Relaxed structures from a DFT study of interstitial Cl near the interface of amorphous Al2O3 on amorphous InGa3Zn2O8

They can include metastable forms and reference structures, such as a clean host or a free molecule. Learned potentials proposed many of the starting structures, and made any amorphous part.

A periodic cell (Al52ClGa30In10O158Zn20, charge -1), relaxed in HSE06:
271
Lattice="11 0 0 0 11 0 0 0 25.3497" pbc="T T T"
Ga 8.133 3.598 0.035
O 7.927 9.401 0.17
O 0.302 9.919 0.289
In 2.644 3.946 0.537
Zn 3.607 0.591 0.632
O 3.849 5.625 0.57
Zn 7.566 0.299 0.737
O 5.685 7.327 0.663
Ga 5.65 5.371 0.844
Ga 3.559 7.444 0.924
Ga 9.615 9.06 0.937
O 5.868 3.186 1.09
Cl 8.508 5.782 1.102
O 1.605 7.777 1.158
O 8.832 2.883 1.538
O 3.041 2.18 1.611
Zn 10.799 2.893 1.558
In 0.339 6.199 1.638
O 0.324 1.022 1.73
O 3.36 9.994 1.675
Zn 1.478 9.778 1.878
O 6.336 0.456 2.222
O 8.997 10.512 2.17
O 9.959 7.827 2.406
O 2.381 4.732 2.548
Ga 6.138 2.234 2.612
O 10.771 4.43 2.747
O 5.745 5.459 2.745
O 3.945 7.743 2.78
Ga 10.297 0.405 3.143
O 7.194 8.074 3.115
Zn 8.81 3.856 3.274
Ga 2.868 1.996 3.407
Zn 4.138 4.626 3.408
Zn 8.486 6.742 3.354
Ga 5.625 7.208 3.382
Ga 3.864 9.783 3.423
In 7.243 10.079 3.525
O 0.447 9.907 3.601
O 4.669 2.635 3.797
O 0.939 6.719 3.806
O 7.381 2.597 3.906
O 2.908 0.309 4.034
Ga 1.186 4.618 3.993
Ga 10.844 8.187 4.025
O 10.04 1.81 4.32
Zn 2.78 7.041 4.338
O 5.388 9.792 4.415
O 8.632 5.326 4.522
O 1.806 2.876 4.594
O 3.236 5.274 5.042
O 2.936 8.862 4.997
O 8.609 10.704 4.979
Zn 1.69 10.4 5.144
Ga 8.303 1.585 5.175
O 5.258 7.256 5.204
Ga 5.433 2.55 5.516
O 10.05 8.047 5.638
O 0.545 4.671 5.795
Zn 10.724 2.872 5.907
O 5.999 4.202 5.886
O 6.586 1.178 5.969
Ga 4.582 8.813 5.975
Zn 4.828 5.747 6.306
In 7.803 4.977 6.414
O 8.793 2.821 6.538
In 2.462 3.906 6.547
Zn 10.771 6.306 6.579
O 4.002 2.415 6.718
In 9.129 9.621 6.73
O 0.637 10.309 6.698
O 4.486 10.434 6.966
Ga 6.255 10.867 7.226
O 7.103 9.254 7.25
O 0.978 2.481 7.494
O 1.347 7.068 7.473
O 9.265 5.742 7.576
O 6.298 6.104 7.677
Zn 1.543 0.615 7.787
O 3.69 5.067 7.842
O 4.195 8.078 7.808
Ga 0.883 8.759 7.788
O 8.964 0.286 8.122
Ga 4.462 1.953 8.427
In 8.053 2.206 8.48
O 10.138 8.836 8.468
O 6.143 1.155 8.621
Zn 2.921 6.705 8.686
Ga 3.864 9.803 8.674
In 6.175 7.871 8.789
O 3.184 0.76 8.918
Ga 5.429 4.872 8.9
O 2.032 9.569 8.926
O 7.139 4.019 8.988
Ga 0.384 2.746 9.255
Zn 8.816 5.1 9.313
O 9.653 3.208 9.562
O 4.552 3.278 9.69
O 5.442 9.7 9.68
O 0.278 0.905 9.788
Ga 9.625 10.963 9.834
O 1.629 3.96 9.872
Ga 9.506 7.922 9.915
O 4.889 6.32 9.998
O 7.776 7.395 10.015
Zn 1.953 0.071 10.391
Zn 6.292 0.244 10.528
O 10.038 6.257 10.459
O 8.21 1.009 10.584
O 2.096 6.944 10.63
Ga 3.124 3.353 10.831
O 9.826 9.483 11.006
In 0.758 5.427 11.181
O 2.979 9.812 11.376
O 2.479 1.777 11.57
In 9.148 2.584 11.681
Zn 7.876 6.332 11.745
Ga 4.48 6.365 11.783
Ga 2.219 8.28 11.916
O 10.974 3.557 12.004
O 5.353 1.014 12.071
O 3.577 4.676 12.054
O 8.204 4.449 12.151
Zn 3.711 0.155 12.549
O 6.112 6.887 12.459
Ga 1.113 1.551 12.845
O 10.327 1.101 12.854
Ga 9.882 9.094 12.856
O 3.52 7.462 12.994
O 8.528 7.84 12.999
O 0.655 8.323 13.02
O 0.656 5.643 13.303
Ga 6.212 1.847 13.42
O 2.01 0.083 13.555
O 8.052 2.107 13.631
Ga 6.768 8.233 13.566
O 6.01 3.654 13.701
Al 0.08 4.057 13.716
Zn 4.139 4.141 13.78
Al 7.834 4.085 13.838
O 6.583 10.024 13.803
O 1.314 2.861 14.083
Al 0.734 7.053 14.293
O 9.736 10.023 14.442
Ga 9.468 0.942 14.597
O 9.561 4.035 14.605
O 7.522 5.595 14.807
Al 3.775 7.497 14.839
O 4.238 5.704 15.036
O 5.54 1.349 15.126
O 5.806 7.605 15.117
O 3.419 9.295 15.114
Al 2.063 10.475 15.182
O 2.125 6.786 15.282
O 10.364 7.277 15.341
Al 6.502 10.832 15.334
O 3.332 3.431 15.509
Al 5.909 5.786 15.64
Al 8.803 6.488 15.738
O 8.094 0.372 15.915
O 10.574 1.913 15.895
Al 1.482 2.523 15.853
Al 2.59 5.123 15.892
Al 9.994 8.991 15.943
O 0.718 9.654 16.041
O 2.324 0.978 16.053
O 0.892 4.286 16.108
O 8.313 8.211 16.1
Al 4.834 2.694 16.17
Al 9.879 3.572 16.398
O 5.868 4.12 16.494
O 5.788 9.789 16.532
Al 6.645 8.206 16.753
Al 4.125 9.348 16.769
O 8.169 2.867 16.95
O 9.056 5.181 16.934
O 4.112 7.635 17.021
O 6.764 6.361 17.184
Al 7.398 4.415 17.359
Al 8.045 1.207 17.483
O 2.712 5.303 17.634
O 2.934 10.204 17.609
O 4.396 1.933 17.656
O 1.635 2.544 17.815
Al 1.202 9.62 17.776
Al 2.765 1.029 17.915
O 10.281 9.108 18.095
O 10.395 3.471 18.219
Al 1.253 4.352 18.239
Al 2.944 6.975 18.154
O 1.489 7.957 18.234
O 6.63 0.592 18.334
O 9.466 0.831 18.46
Al 0.02 1.817 18.548
O 0.198 5.745 18.549
O 6.939 8.511 18.48
O 0.972 0.211 18.587
Al 7.347 6.817 18.942
Al 9.571 5.055 18.974
Al 10.845 7.431 18.959
O 7.617 4.763 19.083
O 9.088 6.855 19.12
Al 5.229 1.504 19.19
Al 9.58 10.269 19.311
Al 6.464 10 19.453
O 3.489 0.902 19.649
O 4.759 9.343 19.552
O 3.545 6.796 19.782
O 6.056 2.877 20.097
O 1.907 4.29 20.061
O 6.031 6.406 20.061
O 8.097 10.128 20.186
O 0.536 1.903 20.268
Al 1.074 0.16 20.469
Al 6.226 4.666 20.484
O 5.798 0.427 20.612
Al 4.978 7.82 20.562
O 2.157 9.73 20.552
O 9.919 4.679 20.7
O 0.305 7.461 20.671
Al 3.837 10.418 20.651
Al 3.025 5.48 20.809
O 10.54 10.313 20.752
Al 1.355 3.07 21.239
Al 6.661 1.788 21.437
O 4.445 4.552 21.351
O 6.375 8.667 21.365
Al 1.823 8.151 21.517
Al 0.182 5.812 21.568
O 3.699 8.291 21.818
Al 7.746 9.56 21.824
O 8.336 2.32 21.932
O 1.942 6.274 21.95
O 7.291 4.864 21.958
Al 8.95 4.172 22.117
O 2.744 2.419 22.171
O 1.095 0.376 22.259
O 3.983 10.939 22.445
O 0.568 4.03 22.471
Al 4.184 3.332 22.606
Al 10.727 10.155 22.564
O 9.206 9.039 22.669
O 7.216 0.075 22.774
O 5.674 2.382 22.796
O 9.94 6.045 22.804
Al 2.555 0.828 23.019
O 0.899 8.81 23.021
O 5.12 6.479 23.229
Al 6.661 5.804 23.326
Al 8.533 1.271 23.374
Al 4.298 7.963 23.418
Al 5.472 10.831 23.43
Al 9.386 7.489 23.553
O 10.023 0.427 23.825
O 9.288 3.785 23.898
O 7.67 7.152 23.915
O 5.535 9.162 23.996
Al 0.051 4.016 24.136
O 4.022 3.345 24.36
O 2.994 8.14 24.582
O 2.142 0.557 24.669
Al 5.642 2.536 24.715
O 6.617 4.578 24.656
O 7.562 1.845 24.759
Al 1.14 8.414 24.78
O 5.19 0.794 24.869
O 0.441 2.558 25.041
O 10.362 7.743 25.011
Al 6.719 8.257 24.967
Al 0.437 0.754 25.206
O 0.877 5.067 25.291

A periodic cell (Al52ClGa30In10O158Zn20, net moment 1 μB), relaxed in HSE06:
271
Lattice="11 0 0 0 11 0 0 0 25.3497" pbc="T T T"
Ga 8.286 3.569 0.12
In 2.475 3.847 0.23
O 7.866 9.28 0.227
O 10.067 4.003 0.314
O 0.363 9.967 0.342
Zn 7.234 0.134 0.472
Zn 3.615 0.801 0.706
Ga 5.54 5.051 0.847
O 5.826 7.054 0.782
O 5.597 3.096 1.046
O 3.712 5.382 1.006
Ga 3.315 7.191 0.962
Ga 9.588 9.081 1.037
O 1.514 7.739 1.217
Cl 8.455 5.963 1.341
In 10.998 6.169 1.25
O 10.98 1.31 1.546
O 2.811 2.366 1.642
O 8.173 3.059 1.92
Zn 1.616 9.686 1.858
O 3.407 10.273 1.859
Zn 10.398 3.087 2.115
O 6.377 0.474 2.172
O 9.013 10.469 2.215
Ga 6.386 2.264 2.488
O 10.042 7.869 2.471
O 0.42 4.665 2.636
O 4.022 7.727 2.591
O 6.014 5.341 2.738
Ga 5.776 7.234 2.745
Ga 10.327 0.433 3.039
O 7.233 8.159 3.231
Zn 7.852 4.417 3.31
Ga 2.892 2.253 3.447
O 0.551 10.043 3.544
In 7.301 10.18 3.52
Ga 3.941 10.24 3.59
O 4.719 2.663 3.767
Zn 4.75 4.654 3.967
Zn 8.627 7.173 4.027
Ga 0.032 8.289 3.972
O 10.07 1.914 4.142
O 1.211 6.943 4.084
O 2.896 0.633 4.23
O 7.164 2.574 4.17
Ga 1.285 5.031 4.209
Zn 3.116 7.268 4.299
O 5.489 10.084 4.521
O 1.755 3.099 4.592
O 8.575 5.432 4.694
O 3.14 5.271 4.758
O 3.035 9.145 4.941
O 8.651 10.82 5
O 5.061 7.357 5.075
Ga 8.428 1.679 5.195
Zn 1.671 10.552 5.162
O 9.881 8.082 5.415
Ga 5.602 2.542 5.479
O 5.894 4.384 5.679
Zn 10.836 2.968 5.764
O 0.578 4.789 5.936
Ga 4.668 8.956 5.955
O 6.8 1.357 6.328
Zn 4.807 6.015 6.373
O 8.956 2.915 6.51
In 2.526 3.877 6.534
In 7.737 4.988 6.567
O 4.152 2.485 6.711
Zn 10.75 6.359 6.699
In 9.142 9.659 6.7
O 0.556 10.307 6.663
O 4.569 10.519 7.032
O 7.115 9.247 7.249
Ga 6.34 10.893 7.362
O 1.018 2.472 7.45
O 1.358 7.13 7.471
O 3.68 5.149 7.749
O 9.2 5.911 7.651
O 6.257 6.175 7.684
Zn 1.498 0.595 7.832
O 4.19 8.14 7.809
Ga 0.885 8.805 7.793
O 8.946 0.265 8.149
Ga 4.511 1.954 8.424
In 8.049 2.18 8.368
O 10.12 8.782 8.391
O 7.123 4.034 8.689
Zn 2.911 6.764 8.7
Ga 3.877 9.861 8.692
O 6.151 1.15 8.787
In 6.158 7.912 8.839
O 3.195 0.817 8.933
Ga 5.376 4.895 8.862
O 2.02 9.68 8.877
Ga 0.366 2.76 9.194
Zn 8.865 5.062 9.324
O 9.618 3.194 9.513
O 4.534 3.334 9.652
O 5.435 9.705 9.726
O 0.273 0.92 9.75
O 1.615 3.961 9.839
Ga 9.487 7.889 9.848
Ga 9.616 10.979 9.866
O 4.848 6.32 9.984
O 7.758 7.389 10.027
Zn 1.973 0.137 10.413
O 10.03 6.249 10.466
Zn 6.295 0.242 10.608
O 8.22 0.981 10.636
O 2.072 6.962 10.605
Ga 3.104 3.345 10.81
O 9.841 9.449 10.952
In 0.762 5.422 11.17
O 2.958 9.808 11.358
O 2.465 1.784 11.583
In 9.137 2.564 11.678
Zn 7.87 6.321 11.744
Ga 4.456 6.345 11.784
Ga 2.2 8.279 11.914
O 10.948 3.554 11.971
O 3.546 4.663 12.041
O 5.312 0.996 12.113
O 8.163 4.419 12.118
O 6.089 6.86 12.444
Zn 3.701 0.092 12.596
O 10.316 1.094 12.842
Ga 9.861 9.06 12.799
Ga 1.103 1.528 12.858
O 3.492 7.443 12.988
O 8.498 7.825 12.977
O 0.632 8.298 13.006
O 0.649 5.614 13.282
Ga 6.186 1.829 13.449
O 1.976 0.044 13.556
O 8.029 2.086 13.636
Ga 6.737 8.205 13.558
O 5.982 3.637 13.694
Al 0.048 4.036 13.685
Zn 4.103 4.105 13.77
Al 7.809 4.062 13.821
O 6.536 9.991 13.807
O 1.279 2.849 14.084
Al 0.708 7.021 14.273
O 9.701 10.001 14.376
Ga 9.434 0.922 14.577
O 9.539 4.023 14.587
O 7.493 5.56 14.8
Al 3.738 7.457 14.843
O 4.205 5.665 15.025
O 5.519 1.318 15.145
O 5.779 7.564 15.108
O 3.363 9.26 15.099
Al 1.997 10.429 15.191
O 2.087 6.747 15.273
O 10.319 7.238 15.296
Al 6.472 10.795 15.343
O 3.295 3.392 15.504
Al 5.877 5.737 15.632
Al 8.772 6.443 15.738
Al 9.936 8.956 15.845
O 8.079 0.312 15.913
O 10.536 1.879 15.873
Al 1.433 2.483 15.856
Al 2.554 5.085 15.885
O 2.264 0.931 16.052
O 0.851 4.246 16.135
O 8.283 8.178 16.085
O 0.636 9.614 16.057
Al 4.788 2.654 16.178
Al 9.861 3.536 16.391
O 5.833 4.074 16.495
O 5.742 9.75 16.535
Al 6.606 8.16 16.733
Al 4.072 9.314 16.748
O 8.149 2.818 16.921
O 9.032 5.138 16.934
O 4.071 7.599 16.987
O 6.742 6.314 17.174
Al 7.372 4.355 17.35
Al 8.035 1.164 17.477
O 4.333 1.873 17.647
O 2.686 5.272 17.62
O 2.873 10.144 17.603
O 1.582 2.492 17.816
Al 1.121 9.562 17.805
Al 2.695 0.968 17.916
Al 2.919 6.944 18.145
O 10.351 3.425 18.236
Al 1.234 4.314 18.231
O 10.269 9.063 18.217
O 6.602 0.56 18.321
O 1.457 7.907 18.27
O 9.429 0.783 18.493
O 6.913 8.467 18.455
O 0.943 0.166 18.616
Al 10.985 1.776 18.59
O 0.18 5.702 18.591
Al 7.311 6.774 18.93
Al 9.546 5.018 18.959
Al 10.807 7.392 19.017
O 7.581 4.658 19.082
O 9.043 6.794 19.113
Al 5.157 1.462 19.176
Al 6.428 9.975 19.36
Al 9.527 10.229 19.377
O 3.415 0.845 19.647
O 4.76 9.249 19.582
O 3.548 6.759 19.756
O 1.946 4.218 20.008
O 6.014 6.336 20.048
O 5.963 2.772 20.132
O 8.013 10.038 20.213
O 0.518 1.861 20.306
Al 6.158 4.579 20.447
Al 1.07 0.106 20.497
O 5.669 0.302 20.555
Al 4.975 7.751 20.591
O 2.162 9.664 20.603
Al 3.851 10.381 20.649
O 9.846 4.686 20.721
Al 3.003 5.446 20.762
O 0.213 7.412 20.751
O 10.502 10.31 20.806
Al 1.397 3.034 21.222
O 4.434 4.555 21.341
Al 6.578 1.546 21.465
O 6.346 8.476 21.537
Al 0.186 5.734 21.623
Al 1.804 8.093 21.55
O 8.269 2.07 21.67
Al 8.771 3.833 21.801
O 7.23 4.736 21.926
O 1.949 6.256 21.899
O 3.707 8.15 21.886
Al 7.673 9.495 21.873
O 2.784 2.349 22.14
O 1.104 0.317 22.294
O 0.676 4.07 22.398
Al 4.21 3.29 22.543
O 3.965 10.846 22.496
Al 10.697 10.141 22.602
O 9.178 9 22.718
O 7.054 10.998 22.746
O 5.692 2.349 22.785
Al 2.562 0.794 23.027
O 10.171 5.949 23.1
O 0.873 8.778 23.07
Al 8.764 1.608 23.368
O 9.299 3.382 23.436
Al 6.707 5.661 23.354
O 5.15 6.326 23.526
Al 4.294 7.815 23.48
Al 5.43 10.663 23.486
Al 9.425 7.447 23.581
O 10.049 0.467 23.844
O 7.728 7.012 23.916
Al 10.893 4.295 24.002
O 5.49 9.018 24.147
O 4.073 3.378 24.295
Al 5.713 2.515 24.647
O 2.967 7.991 24.644
O 2.16 0.692 24.714
O 6.745 4.44 24.704
O 7.641 1.861 24.78
O 0.639 2.674 24.753
Al 1.123 8.408 24.812
O 5.258 0.737 24.898
O 1.114 5.302 25
Al 6.735 8.054 24.992
O 10.333 7.771 25.086
Al 0.398 0.83 25.196

A periodic cell (Al52Ga30In10O158Zn20), relaxed in r2SCAN:
270
Lattice="11 0 0 0 11 0 0 0 25.3497" pbc="T T T"
O 7.896 9.248 0.15
O 0.271 9.927 0.214
In 2.514 3.995 0.421
O 10.12 3.195 0.584
Zn 7.501 0.111 0.668
Zn 3.499 0.874 0.683
Ga 5.566 5.134 0.947
O 6.013 7.035 0.93
Ga 3.312 7.409 1.032
Ga 9.563 8.994 1.016
O 5.329 3.167 1.084
O 3.714 5.576 1.099
O 1.504 7.847 1.24
In 0.17 6.252 1.487
O 3.303 10.209 1.62
O 0.198 0.969 1.692
O 2.679 2.381 1.687
O 7.894 3.473 1.754
Zn 1.421 10.147 1.84
O 8.95 10.47 2.102
O 6.382 0.561 2.151
Ga 6.313 2.369 2.436
Zn 10.949 2.794 2.374
O 9.896 7.702 2.436
O 0.719 4.524 2.534
O 4.073 7.937 2.644
O 6.047 5.378 2.836
Ga 5.785 7.258 2.989
Ga 10.177 0.29 3.229
O 7.303 8.203 3.269
Zn 7.911 4.442 3.37
Ga 3.852 9.951 3.362
Ga 2.929 2.149 3.49
O 0.45 9.918 3.58
In 7.22 10.244 3.566
O 4.729 2.62 3.776
O 1.172 6.807 3.828
Ga 10.981 8.162 3.932
O 2.814 0.426 3.986
Zn 4.779 4.616 4.023
O 10.122 1.994 4.072
O 7.228 2.637 4.074
Ga 1.354 4.917 4.225
Zn 3.053 7.194 4.299
Zn 8.504 7.225 4.301
O 5.364 10.01 4.398
O 1.808 3.007 4.646
O 8.658 5.427 4.732
O 3.162 5.272 4.779
O 8.844 10.864 4.817
O 2.976 9.017 4.941
O 5.14 7.306 4.984
Ga 8.436 1.725 5.141
Zn 1.678 10.486 5.148
Ga 5.613 2.491 5.479
O 9.94 8.016 5.462
O 5.927 4.326 5.705
Zn 10.846 2.927 5.841
O 0.585 4.759 5.92
Ga 4.646 8.936 5.896
O 6.805 1.194 6.098
Zn 4.857 6.009 6.36
O 8.939 2.89 6.518
In 2.537 3.853 6.625
In 7.791 4.928 6.618
O 4.157 2.431 6.694
Zn 10.783 6.327 6.727
In 9.248 9.697 6.682
O 0.566 10.281 6.656
O 4.586 10.51 6.968
O 7.188 9.23 7.138
Ga 6.371 10.856 7.31
O 1.434 7.086 7.423
O 1.019 2.44 7.466
O 6.314 6.166 7.649
O 9.254 5.892 7.697
O 4.252 8.113 7.72
Zn 1.556 0.571 7.793
O 3.749 5.147 7.751
Ga 0.931 8.757 7.78
O 9.002 0.265 8.128
Ga 4.542 1.944 8.419
In 8.109 2.17 8.445
O 10.182 8.786 8.425
Ga 3.918 9.845 8.64
O 6.203 1.149 8.692
O 7.173 4.043 8.737
Zn 2.976 6.764 8.697
In 6.246 7.916 8.779
O 3.234 0.794 8.929
Ga 5.43 4.894 8.868
O 2.072 9.641 8.856
Ga 0.405 2.739 9.23
Zn 8.896 5.077 9.388
O 9.662 3.21 9.549
O 4.601 3.32 9.658
O 5.495 9.709 9.652
O 0.301 0.906 9.801
O 1.674 3.966 9.798
O 4.875 6.348 9.949
Ga 9.549 7.879 9.876
Ga 9.654 10.937 9.857
O 7.807 7.384 10.028
Zn 1.989 0.1 10.391
O 10.074 6.244 10.531
Zn 6.327 0.229 10.563
O 8.228 0.975 10.594
O 2.124 6.992 10.587
Ga 3.154 3.345 10.789
O 9.873 9.442 10.988
In 0.846 5.419 11.164
O 3.023 9.818 11.34
O 2.507 1.797 11.573
In 9.149 2.553 11.671
Zn 7.91 6.321 11.735
Ga 4.471 6.377 11.748
Ga 2.217 8.312 11.903
O 5.331 1.023 12.045
O 0.015 3.507 11.964
O 3.529 4.698 12.017
O 8.206 4.428 12.126
O 6.115 6.854 12.426
Zn 3.692 0.176 12.543
Ga 1.081 1.585 12.791
Ga 9.877 9.075 12.831
O 10.298 1.086 12.852
O 3.51 7.457 12.972
O 8.529 7.807 13.01
O 0.666 8.329 13.032
O 0.652 5.625 13.291
Ga 6.18 1.859 13.394
O 1.955 0.082 13.493
Ga 6.754 8.214 13.525
O 8.022 2.107 13.648
O 5.972 3.667 13.669
Al 0.048 4.045 13.668
Zn 4.088 4.127 13.739
Al 7.813 4.067 13.817
O 6.559 10.005 13.761
O 1.257 2.847 14.099
Al 0.717 7.04 14.28
O 9.703 10.003 14.42
Ga 9.44 0.919 14.585
O 9.55 4.03 14.595
O 7.496 5.566 14.797
Al 3.748 7.475 14.802
O 4.205 5.677 15.011
O 5.508 1.338 15.1
O 5.77 7.586 15.079
O 3.35 9.281 15.065
Al 1.979 10.449 15.11
O 2.101 6.768 15.281
O 10.347 7.249 15.336
Al 6.472 10.821 15.288
O 3.285 3.404 15.491
Al 5.875 5.756 15.609
Al 8.786 6.457 15.71
O 8.063 0.329 15.909
O 10.534 1.876 15.92
Al 1.438 2.478 15.853
Al 2.565 5.1 15.878
Al 9.943 8.967 15.912
O 2.275 0.917 16.037
O 0.667 9.63 16.034
Al 4.79 2.669 16.14
O 8.273 8.179 16.073
O 0.854 4.254 16.176
Al 9.856 3.552 16.395
O 5.825 4.092 16.479
O 5.741 9.793 16.496
Al 6.589 8.192 16.7
Al 4.071 9.354 16.694
O 8.135 2.838 16.928
O 9.025 5.16 16.936
O 4.099 7.645 16.99
O 6.715 6.343 17.168
Al 7.358 4.384 17.338
Al 8.024 1.181 17.463
O 4.337 1.894 17.621
O 2.693 5.293 17.623
O 2.919 10.151 17.645
O 1.584 2.484 17.813
Al 1.159 9.581 17.762
Al 2.709 0.975 17.899
Al 2.928 6.976 18.116
O 10.231 9.071 18.125
O 10.334 3.425 18.248
Al 1.218 4.318 18.195
O 1.441 7.914 18.216
O 6.59 0.592 18.331
O 6.915 8.533 18.425
O 9.395 0.769 18.506
O 0.938 0.156 18.598
Al 10.967 1.762 18.555
O 0.161 5.694 18.623
Al 7.303 6.832 18.89
Al 9.511 5.021 18.978
Al 10.802 7.404 18.962
O 7.568 4.699 19.073
O 9.035 6.826 19.114
Al 5.15 1.502 19.157
Al 6.436 10.037 19.346
Al 9.488 10.192 19.354
O 3.442 0.875 19.643
O 3.518 6.815 19.749
O 4.815 9.305 19.688
O 1.914 4.214 19.992
O 5.998 6.404 20.007
O 5.941 2.872 20.077
O 0.484 1.836 20.283
O 7.986 9.999 20.255
Al 6.15 4.671 20.421
Al 1.041 0.086 20.477
O 5.718 0.413 20.611
Al 4.958 7.77 20.633
O 2.178 9.676 20.598
Al 2.979 5.461 20.706
O 0.24 7.447 20.688
Al 3.845 10.435 20.682
O 9.779 4.699 20.764
O 10.488 10.258 20.772
Al 1.362 3.012 21.186
O 4.413 4.619 21.323
Al 6.493 1.783 21.424
Al 0.177 5.767 21.521
Al 1.81 8.088 21.543
O 6.312 8.386 21.687
O 8.208 2.139 21.888
O 7.17 4.775 21.928
O 1.926 6.218 21.874
O 3.68 8.122 21.916
Al 7.65 9.405 21.897
Al 8.736 3.904 21.954
O 2.761 2.355 22.096
O 1.078 0.298 22.277
O 0.602 3.996 22.387
Al 4.115 3.38 22.542
O 3.945 10.854 22.526
Al 10.697 10.086 22.575
O 9.173 8.942 22.706
O 5.613 2.449 22.799
O 7.093 10.906 22.881
Al 2.519 0.825 23.029
O 10.32 6.067 23.044
O 0.87 8.749 23.059
Al 8.408 1.087 23.357
Al 6.682 5.629 23.419
Al 4.287 7.84 23.51
O 5.166 6.374 23.648
Al 9.429 7.429 23.616
Al 5.381 10.692 23.592
O 9.146 3.917 23.686
O 9.959 0.377 23.788
Al 10.88 4.442 23.91
O 7.767 6.922 24.015
O 5.448 9.041 24.242
O 3.921 3.513 24.278
O 2.936 8.001 24.639
O 2.005 0.873 24.687
Al 5.529 2.64 24.686
O 6.633 4.378 24.729
O 7.625 1.746 24.814
Al 1.104 8.413 24.826
O 5.076 0.878 24.859
O 0.103 2.703 24.929
Al 6.719 8.026 25.017
O 0.934 5.204 25.129
O 10.321 7.664 25.137
Al 0.267 0.787 25.183
Ga 8.297 3.446 25.321
